crystal	functional	interfacial work of separation [J m⁻²]	shortest nearest-neighbor distance across the interface [Å]	contact potential difference V<sub>CPD</sub> [eV]
Pnnm CrB4(100) on P6/mmm YGa2(10-11)	r²SCAN+rVV10	4.06	2.37	-0.33
TaB(001) [Cmcm] covered by W<sub>2</sub>C(101) [Pbcn]	r²SCAN+rVV10	5.22	2.20	0.59